Compound & Symmetry & Method & Remark & E$_{f}$ [eV per atom] \\
\hline
Fe3Pt2Ni3 & P4mm & PBEsol & - & -0.13 \\
LaLi$_{2}$Al$_{3}$ & P6/mmm, no. 191 & PBE & doubtful: it includes the strain energy of another functional's geometry & -0.31 \\